We ran harmonic transition-state theory on RPBE//rev-vdW-DF2 on the reaction CH3NH* → CH3N* + H* on Si-terminated PtSi(011) (axes b < a < c) (remark: the surface itself rearranges) and found that its lg(k_rev/s⁻¹) at 300 °C, site-normalised, unit coverages is 3.3.
We ran HSE06 on r2SCAN geometries on Ni migration by the interstitial mechanism in TiB2 (P6/mmm) (remark: not checked against measurements; a hybrid on so coarse a k-mesh is unreliable in a metal) and found that its in-plane migration barrier, (001) plane is 0.36 eV.
When NH3 on the hydroxylated (0001) surface of hexagonal La2O3 carrying 10.0 OH groups per nm² (coverage 0.83 × 10¹⁴ cm⁻², molecular state) is calculated with RPBE-D3//r2SCAN+rVV10 (remark: not checked against measurements; one of several forms of this termination; the surface is metastable, as it has a lower form; a bond of the surface opens), the adsorption energy, negative when adsorption is favourable is -0.59 eV.
When Nb3Au2 (I4/mmm) (r2SCAN-relaxed structure) is calculated with LAK + Boltzmann transport with a constant mean free path (remark: the same calculation in r2SCAN missed its lab check), the low-field ordinary Hall constant at 295 K for a field applied along the a direction (positive if hole-like) is 1.45 ×10⁻¹⁰ m³/C, the ordinary weak-field Hall coefficient at 295 K with the field along the c axis (negative for electron-like carriers) is 1.83 ×10⁻¹⁰ m³/C and the low-field ordinary Hall constant at 295 K, averaged over field directions (positive if hole-like) is 1.58 ×10⁻¹⁰ m³/C.
When Ru(10-10) with subsurface interstitial O (most stable subsurface site at depths of 2.15 to 4.3 Å, 1.4 O per nm²) is calculated with rev-vdW-DF2, the height h of O above the top atoms of the bare surface is -3.01 Å, the O–Ru nearest-neighbour distance is 1.89 Å and the net Bader charge of O is -0.92 e.
When interstitial V in diamond cubic Si (Fd-3m) (charge +2, 3 unpaired electrons, no free-carrier scattering) is calculated with PBEsol (partly with r2SCAN force constants) + T-matrix and Boltzmann transport (remark: the same calculation in r2SCAN missed its lab check on dopants that give free carriers; leaves out scattering by the defect's spin or reorientation), the phononic thermal conductivity at 300 K with 1 × 10¹⁷ defects per cubic centimeter is 131 W/m·K, the κ_ph (T = 300 K, n_def = 1 × 10¹⁸ cm⁻³) is 130 W/m·K, the phononic thermal conductivity at 300 K with 1 × 10¹⁹ defects per cubic centimetre is 122 W/m·K, the 300 K lattice thermal conductivity at a defect density of 1E20 cm-3 is 84.7 W/m·K and the lattice thermal conductivity at 300 K for a defect concentration of 1 × 10²¹ cm⁻³ is 35.6 W/m·K.
We ran HSE06 ΔSCF on r2SCAN geometries on a W-for-Hf substitution paired with the O self-interstitial (W_{Hf}–O_{i}) in monoclinic HfO2 (charge 0, atom: Hf with 8 O at 2.05 to 2.34 Å, 2.2 Å from the defect) (remark: such values missed their lab check, which had only other elements; the frozen core may make Hf's shifts 10 to 20% too large) and found that its ΔBE(Hf 4f) vs. defect-free bulk is 0.37 eV.
When the aqueous conversion of [Ca(NH3)(H2O)7]²⁺ (square antiprismatic, singlet) to [Ca(NH3)(H2O)6]²⁺ (capped octahedral, singlet) (equation balanced using liquid H2O) is calculated with LC-ωPBE-D3(BJ)/SMD//B3LYP-D4 with no outer waters (remark: not checked against measurements), the ΔG⦵ at 25 °C is -1.6 kJ/mol.
When rock salt ZrN is calculated with DFT (PBEsol) (remark: not checked against measurements), the ballistic-limit conductance per cross-sectional area, current crossing the (001) plane is 1.07 ×10¹⁵ S/m², the ballistic-limit conductance per cross-sectional area, current crossing the (110) plane is 1.15 ×10¹⁵ S/m², the ballistic-limit conductance per cross-sectional area, current crossing the (111) plane is 1.19 ×10¹⁵ S/m² and the mean ballistic G/A, averaged over all planes is 1.14 ×10¹⁵ S/m².
When the reaction C6H6O3P* + H* → PhPO3H2 at a full inhibitor layer of phenylphosphonic acid (bound by PhPO3H2 + OH* → PC6H6O3* + H2O; 3.6 per nm²) on amorphous Al2O3 with 7.2 OH per nm² (1.11 nm² cell) is calculated with transition-state theory on HSE06-D3(BJ)//r2SCAN+rVV10 (remark: r2SCAN+rVV10 missed its lab check on layers' densities and losses; one patch of a glass that a learned potential made; other bonds change too; the loss may only thin the layer; the saddle may be that of another motion; the slab has a lower form; with estimated vibrations), the log10(r_net / s⁻¹) per site at 150 °C, competing reactions neglected is -32.9, the log10(r_net / s⁻¹) per site at 250 °C, competing reactions neglected is -23.1, the log10(r_net / s⁻¹) per site at 350 °C, competing reactions neglected is -16.5 and the log10(r_net / s⁻¹) per site at 450 °C, competing reactions neglected is -11.7.
We ran HISS on Mn on Ga's site in InGaZnO4 (P2/m) (with its cations ordered, net spin 4 μB at charge 0 and 5 μB at charge -1) (remark: such values missed their lab check) and found that its full width at half maximum of the emission band at 0 K for hole capture at charge -1 is 0.59 eV.
We ran DFT-LDA on boron-doped wurtzite AlN (8.33% of cation sites) ((0001) film, -1% epitaxial strain, one Al44B4N48 SQS supercell, single-domain state) (remark: the same calculation in r2SCAN+rVV10 missed its lab check) and found that its effective piezoelectric coefficient d33,f of a clamped film along the film normal is 3.29 pm/V.
We ran rev-vdW-DF2 on the dissociation of adsorbed AlHI2 into adsorbed AlI2 and H on the Al/Sc-terminated Al3Sc(111) surface (remark: this method missed its lab check) and found that its activation barrier relative to the adsorbed reactant is 0.31 eV and its apparent activation barrier, referenced to the gas-phase reactant is -1.93 eV.
When a vacancy on the In sublattice of bixbyite In2O3 (In position of site symmetry S6, defect charge -3, electron-phonon scattering not included) is calculated with r2SCAN + T-matrix and Boltzmann transport (remark: this method missed its lab check on dopants that give free carriers; the defect's scattering is probably a little low; a lower structure may have been missed; this charge state may not be the stable one), the defect density threshold for 10% suppression of κ_ph at T = 300 K is 1.9e+19 cm^-3 and the defect density threshold for 50% suppression of κ_ph at T = 300 K is 2.9e+20 cm^-3.
We ran rev-vdW-DF2 on the TaSi2(10-12) slab with one Hf atom substituted at the Ta site 0.8 Å below its Si-terminated surface and found that its height h of Hf above the top atoms of the bare surface is -0.60 Å, its displacement Δr of Hf from its nominal lattice site is 0.18 Å, its Hf–Si nearest-neighbour distance is 2.64 Å, its net Bader charge of Hf is 1.25 e and its Δr_max (host atoms) is 0.13 Å.
When the reaction Si-CH3 + HF → Si-F + CH4 of one molecule with one Si-CH3 bond in hydrogenated amorphous silicon carbide (a-SiC:H, 42 at.% H, Si40C44H60 cell) (for one 1.85 Å bond chosen for a low-energy transition state, attacked Si bonded to 4 C, leaving C bonded to 3 H and 1 Si at 105°, 111° and 116° to that bond) is calculated with r2SCAN+rVV10 (remark: barely checked against measurements; the glass is a bond-switching model; probably about 0.2 eV too low, to judge by coupled cluster on molecules), the ΔE‡ (relative to the separated gas molecule and glass) is 1.10 eV and the E_a (from the molecule's lowest state next to the bond) is 1.60 eV.